Simulation summary

A Cl atom (bonded to B) of intact adsorbed BCl3 on uncovered, distorted (100) face of TaN in its cubic phase (surface coverage 0.65 nm⁻²) was studied in PBEsol ΔSCF on r2SCAN+rVV10 geometries (remark: not checked against measurements; the thin slab distorts; the surface is metastable, as it has a lower form; the slab is probably too thin, so it may be 0.4 eV off; a bond of the surface opens), where its core-level Cl 2p3/2 binding-energy shift (relative to Cl bonded to B in gaseous BCl3, after adding the adsorbate-free surface's work function) equals -3.16 eV. Ru2Al3 (space group I4/mmm) was studied in RPBE on r2SCAN geometries, where its energy of formation equals -0.7 eV per atom. The reaction O-H* + Mg(EtCp)2 → O-Mg(EtCp)* + EtCpH (first ligand exchange) on hydroxylated α-Al₂O₃(0001), with 15.3 bridging OH per nm² (lateral cell size 1.37 nm²) was studied in rev-vdW-DF2//r2SCAN+rVV10 (remark: not checked against measurements), where its reaction energy (from the separated reactants to the separated products) equals -1.32 eV, its reaction energy (from the separated reactants to the separated products, at the best site found) equals -1.37 eV, its reaction energy (from the separated reactants to the adsorbed products, before desorption) equals -1.91 eV and its desorption energy of the gaseous product equals 0.59 eV. Within rev-vdW-DF2, breakdown of Co(CH₂CHCH₂)(CO)₂ already adsorbed on Co/Si-terminated CoSi₂(110) into Co(CH₂CHCH₂)(CO)* and CO* (remark: this method missed its lab check; the saddle is mainly another motion than the bond's breaking) is found to have an activation barrier from the adsorbed reactant of 0.55 eV.